DFT (r2SCAN) predicts that the N_O defect near the Al2O3-on-Al0.25Ga0.75N(0001) interface (Al2O3/Al0.25Ga0.75N interface #1 (Ga-polar, (0001)), 2.8 Å on the amorphous Al2O3 side, bonded to 4 Al) (remark: one site in one model; one charge is only metastable; the glass itself may hold the carrier; the same calculation in HSE06 missed its lab check) has a transition level above valence band of Al0.25Ga0.75N (+3/+2) of -0.08 eV.